DFT results

Q: What does DFT-HSE06 give for Bi incorporated on the As sublattice (site 1 of 2) in La5As4S [Fmmm, orthorhombic] (1-in-12 replacement)?
A: The substitution energy is 1.6 eV.

Q: What does AM05 give for the Mo2Ta2C3(010) surface [C2/m, monoclinic] (t_film = 6.2 Å)?
A: The average DOS within approximately ±0.2 eV of the Fermi level is 0.665 states/eV per atom.

Task: estimate the r2SCAN+rVV10 result for Co2ZrY [P4/mmm, tetragonal].
Answer: average DOS within approximately ±0.4 eV of the Fermi level 0.469 states/eV per atom, spin polarization ratio near the Fermi energy 36.55 % and highest spin magnetic moment among all atomic sites 1.323 μB

Q: What does DFT-PBEsol give for the ZnCdSSe(110) surface [Pmn21, orthorhombic] (t_film = 14.0 Å)?
A: The γ_surf is 0.4 J m⁻².

Q: What does DFT-PBEsol give for Zn incorporated on the Ge sublattice in GaMnGe [P4/nmm, tetragonal] (1-in-8 replacement)?
A: The a-axis length is 3.853 angstrom, the unit cell dimension c is 5.824 angstrom, the mean dopant–neighbour distance over the 9 closest atoms is 2.581 angstrom and the change in cell volume per atom is -0.013 %.

Q: What does DFT (LDA) give for an atomically thin sheet of AsSeCl [P3m1, trigonal] (1 monolayer) (remark: doubtful)?
A: The VBM depth below vacuum is 5.7 eV.

Q: What does DFT-HSE06 give for VW4Si3 [I4/mcm]?
A: The average DOS within approximately ±0.4 eV of the Fermi level is 0.388 states/eV per atom.

Task: estimate the r2SCANh result for In3GaN4 [I-42m].
Answer: calculated energy gap 0.8 eV

Q: What does PBEsol+DMFT give for SnVS3Se [Ima2, orthorhombic]?
A: The largest paramagnetic-state d-shell local moment at long times is 0.977 μB, the maximum short-time (τ = 0) d-shell moment is 1.946 μB and the quasiparticle mass enhancement is 1.934.

Task: estimate the DFT-r2SCAN result for a neutral Nb vacancy (site 1 of 4) in Nb7TaN5 [Amm2, orthorhombic] (26-atom supercell).
Answer: average nearest-neighbor outward relaxation at the defect site -0.040 angstrom and maximum host-atom displacement 0.141 angstrom

Q: What does DFT-r2SCAN give for Bi incorporated on the Cu sublattice in 3R-AlCuO2 (1-in-13 replacement)?
A: The substitution energy is 2.0 eV.

Q: What does DFT-r2SCAN give for Al2AsP [P4/mmm, tetragonal] (remark: doubtful: the cell and its end members may not have kept one structure)?
A: The enthalpy of mixing ΔH_mix from the Fm-3m end members AlAs and AlP is 18.27 meV per atom.